Computed values

We ran PBEsol on cubic FeNi2Ge (Fm-3m) (remark: without LO-TO splitting) and found that its highest-frequency Γ mode without LO–TO splitting is 226 1/cm.
We ran r2SCAN on rhombohedral WRu3C4 (R3m) (remark: without LO-TO splitting) and found that its highest-frequency Γ mode without LO–TO splitting is 745 1/cm.
When rhombohedral BaCa2I6 (R-3m) is calculated with r2SCAN+rVV10 (remark: without LO-TO splitting), the highest-frequency Γ mode without LO–TO splitting is 207 1/cm.
We ran MACE-MPA-0 (machine-learned potential) on RbLiMgO2 (C2/m) (remark: without LO-TO splitting) and found that its highest-frequency Γ mode without LO–TO splitting is 569 1/cm.